First-principles data

At the r2SCAN level, Sr/GaP(100) shows a specific interfacial energy of -2.08 J/m2.
At the r2SCAN level, HfGe on Ge(001) shows a specific interfacial energy of 1.41 J/m2.
At the r2SCAN level, Al/Si(100) shows a specific interfacial energy of 1.01 J/m2.
At the r2SCAN level, TiGe2/Si(111) shows a specific interfacial energy of 0.942 J/m2.